compound & space group & system & method & oxygen adsorption energy calculated with the HSE06 hybrid functional [eV] \\
\hline
Mo5InB5 (molybdenum indium boride) & Cmmm & (0 1 0) surface & the study of adsorption in HSE06 (starting from r²SCAN's structures) & 1.24 \\